CH3CH(CH3)NH adsorbed on Al-terminated NiAl(100)
functional: RPBE//rev-vdW-DF2
remark: the same calculation in rev-vdW-DF2 missed its lab check
E_form (ref. CH₄(g), NH₃(g), H₂(g)): 1.36 eV

a 6-atom Re cluster on bare rutile TiO2(110), lowest flat-lying form
functional: r2SCAN+rVV10
remark: depends on the slab's thickness
closest Re···Re contact within the cluster: 2.28 Å
shortest interatomic distance to O in the surface: 2.03 Å
net Bader charge of the cluster: 2.22 e
Hirshfeld-partitioned net spin moment on the supported cluster: 1.2 μ_B
cluster/support interaction energy with the isolated cluster kept at its adsorbed geometry (positive for attraction): 10.17 eV